Computed values

Calculations on one HF molecule on free-standing monolayer h-BN with a ten-atom hole (two fused rings) whose 8 rim atoms each carry one H (at the permeation transition state, relaxed defect with two inequivalent sides, one labeled upper) with HSE06-D3(BJ) on r2SCAN+rVV10 geometries yield a computed Eg at Γ (94-atom periodic sheet) of 5.41 eV.
With HSE06-D3(BJ) on r2SCAN+rVV10 geometries, we obtain for one Ar atom on free-standing monolayer h-BN with a divacancy (at the vdW adsorption minimum) a computed Eg at Γ (70-atom periodic sheet) of 3.53 eV.
Calculations on a pristine free-standing h-BN monolayer with one Cl atom on its surface (in its as-landed position) with r2SCAN+rVV10 yield a computed Eg at Γ (72-atom periodic sheet) of 0.88 eV.
Calculations on one B atom on free-standing monolayer h-BN with a single B vacancy (in its as-landed position) with HSE06-D3(BJ) on r2SCAN+rVV10 geometries yield a computed Eg at Γ (71-atom periodic sheet) of 5.65 eV.